DFT results

[transition-state theory on PBEsol with r²SCAN+rVV10's prefactor] single Mo adatom on the Cu(111) surface alloy with 25 at.% Ge in the outermost layer (remark: not checked against measurements; the added element's arrangement is assumed; only a scale, as the barrier is under 3 kT): rate per path of hopping in the easiest direction (250 °C) = 1.9e+11 s⁻¹, rate per path of hopping in the easiest direction (400 °C) = 3.2e+11 s⁻¹
[transition-state theory on r²SCAN+rVV10] a single Ag adatom on one layer of pseudomorphic Ag on Mo(110) (remark: not checked against measurements; the clean slab's structure differs between functionals; the added element's arrangement is assumed): rate per path of hopping in the easiest direction (25 °C) = 2.9e+08 s⁻¹, rate per path of hopping in the easiest direction (100 °C) = 1.6e+09 s⁻¹, rate per path of hopping in the easiest direction (250 °C) = 1.1e+10 s⁻¹, rate per path of hopping in the easiest direction (400 °C) = 3.4e+10 s⁻¹
[transition-state theory on r²SCAN+rVV10 with RPBE's prefactor] single Ru adatom on the Co(0001) surface alloy with 25 at.% W in the outermost layer (remark: not checked against measurements; functionals disagree on its spin; the added element's arrangement is assumed; only a scale, as the barrier is under 3 kT): rate per path of hopping in the easiest direction (250 °C) = 1.6e+11 s⁻¹, rate per path of hopping in the easiest direction (400 °C) = 3e+11 s⁻¹
[transition-state theory on RPBE with PBEsol's prefactor] a single Mo adatom on Ta(110) with Ti in a quarter of its top layer (remark: not checked against measurements; the added element's arrangement is assumed): rate per path of hopping in the easiest direction (25 °C) = 14 s⁻¹, rate per path of hopping in the easiest direction (100 °C) = 2400 s⁻¹, rate per path of hopping in the easiest direction (250 °C) = 910000 s⁻¹, rate per path of hopping in the easiest direction (400 °C) = 2.4e+07 s⁻¹
[transition-state theory on RPBE with r²SCAN+rVV10's prefactor] a single Ru adatom on bare TiN(100) (remark: the same calculation in r2SCAN+rVV10 missed its lab check on barriers; the program warned about an electronic state): rate per path of hopping in the easiest direction (25 °C) = 440000 s⁻¹, rate per path of hopping in the easiest direction (100 °C) = 9.2e+06 s⁻¹, rate per path of hopping in the easiest direction (250 °C) = 3e+08 s⁻¹, rate per path of hopping in the easiest direction (400 °C) = 2.1e+09 s⁻¹
[transition-state theory on r²SCAN+rVV10] a single Cu adatom on two layers of pseudomorphic Pd on Ru(0001) (remark: not checked against measurements; the added element's arrangement is assumed): rate per path of hopping in the easiest direction (25 °C) = 3.1e+10 s⁻¹, rate per path of hopping in the easiest direction (100 °C) = 7.2e+10 s⁻¹
[transition-state theory on PBEsol with r²SCAN+rVV10's prefactor] a single Ru adatom on W(110) with Ni in a quarter of its top layer (remark: not checked against measurements; the added element's arrangement is assumed): rate per path of hopping in the easiest direction (25 °C) = 0.00019 s⁻¹, rate per path of hopping in the easiest direction (100 °C) = 0.33 s⁻¹, rate per path of hopping in the easiest direction (250 °C) = 1600 s⁻¹, rate per path of hopping in the easiest direction (400 °C) = 170000 s⁻¹
[transition-state theory on PBEsol with r²SCAN+rVV10's prefactor] single Cu adatom on one layer of pseudomorphic Rh on Ir(111) (remark: not checked against measurements; the added element's arrangement is assumed; only a scale, as the barrier is under 3 kT): rate per path of hopping in the easiest direction (250 °C) = 1.1e+11 s⁻¹, rate per path of hopping in the easiest direction (400 °C) = 2.1e+11 s⁻¹
[transition-state theory on rev-vdW-DF2 with r²SCAN+rVV10's prefactor] single Cr atom adsorbed on Si(111) with a monolayer of H (one atop each top-layer Si atom) (remark: the same calculation in r2SCAN+rVV10 missed its lab check on barriers): rate per path of hopping in the easiest direction (25 °C) = 5.7e+08 s⁻¹, rate per path of hopping in the easiest direction (100 °C) = 3e+09 s⁻¹, rate per path of hopping in the easiest direction (250 °C) = 1.9e+10 s⁻¹, rate per path of hopping in the easiest direction (400 °C) = 5.5e+10 s⁻¹